First-principles data

Crystal  Functional  Valence offset (film less substrate) [eV]  Conduction offset (film less substrate) [eV]
beryllium selenide (100)/calcium tungstate (001) interface  r2SCAN+rVV10 with HSE06 band edges  3.60  1.35